Computed values

formula; case; functional; Hirshfeld charge on the Si atom [e]; Hirshfeld charge on the O atom [e]; Hirshfeld charge on the Cl atom [e]
gaseous SiOCl⁻; singlet, anion of: chlorooxosilicon; ωB97X-D3(BJ); -0.01; -0.58; -0.42